DFT results

In₂NAs (space group No. 156) by PBEsol -> atomic volume 21.2 Å^3/atom